Calculations on H2 adsorbed on a full inhibitor layer of butanoic acid (bound by nPrCOOH → C4H7O* + O* + ½ H2; 3.9 per nm²) on pristine Mo(110) (1.54 nm² of surface per supercell) with r2SCAN+rVV10 yield a shortest adsorbate–surface H–Mo distance (H of the adsorbate, Mo of the surface) of 1.83 angstrom, a largest adsorption-induced H–H bond stretch in the molecule of 19 % and a sum of the Bader net atomic charges over the adsorbed molecule of -0.14 e.